Calculations on an isolated Cu adatom on Cl-terminated Si(100)-(2×1) (one Cl per dimer atom) with r²SCAN+rVV10 (remark: this method missed its lab check on metal adatoms; the adatom is metastable, as it's lower once it enters or rearranges the surface; may depend on the cell and k-mesh) yield a ΔE$_{ads}$ from the free atom (negative = exothermic) of -2.216 eV.